DFT-r2SCAN predicts that RhRuTi₂ in P4/mmm has a formation energy from the elements of -0.81 eV atom⁻¹.